{"compound": "orthorhombic La2TiO5", "method": "hybrid DFT (HSE06)", "HSE06 BTE mean free path Λ50 at 50% thermal conductivity accumulation at 300 K [nm]": 19.7, "4-phonon scattering normalised by total scattering for heat-transporting modes at 300 K (phonon Boltzmann equation, HSE06 hybrid DFT) [%]": 10.2}
{"compound": "Cd1 Se5 Zn4", "space_group": "I-4m2", "method": "HSEsol", "magnetic moment per atom [Bohr magnetons per atom]": 0.00}
{"compound": "S1 Sb1 Sc2(111)", "space_group": "Pnma", "method": "r2SCAN+rVV10", "workfunction [eV]": 2.98}
{"compound": "Na1 Sc3 Se4", "space_group": "R-3m", "method": "DFT (r2SCAN)", "average volume per atom [Å³/atom]": 21.6}
{"compound": "BaCa2P2", "space_group": "P-3m1", "method": "r2SCAN+rVV10", "r2SCAN phonon thermal conductivity in the a direction at 300 K from Boltzmann transport theory [W/m-K]": 4.55, "κph(300 K) parallel to b from the Peierls–Boltzmann equation at the r²SCAN level [W/m-K]": 4.55, "lattice thermal conductivity κL in the c direction at 300 K from the phonon BTE with the r2SCAN functional [W/m-K]": 3.55, "Λ50 at 300 K (phonon BTE, r2SCAN) [nm]": 46.0, "directionally averaged lattice thermal conductivity κl at 300 K for a monoisotopic composition (Peierls–Boltzmann equation, r2SCAN) [W/m-K]": 4.24, "four-phonon (4ph) share of scattering among the phonons responsible for heat transport at 300 K from the Peierls–Boltzmann equation in r2SCAN [%]": 6.6}
{"compound": "Ga2 O7 Si2", "space_group": "P2_1/c", "method": "hybrid DFT (HSE06)", "theoretical minimum direct band gap [eV]": 5.86}
{"compound": "Al1 Cd1 Sb1 Te1", "space_group": "R3m", "system": "temperature: 300", "method": "hybrid DFT (HSE06)", "c-axis lattice thermal conductivity at 300 K from the Boltzmann transport equation with HSE06 [W/m-K]": 7.70}
{"compound": "Al1 Co1 Fe2", "space_group": "Immm", "method": "r2SCAN, with independent particles", "k (film, λ = 193 nm)": 1.67, "refractive index n of the film at 193 nm": 1.95}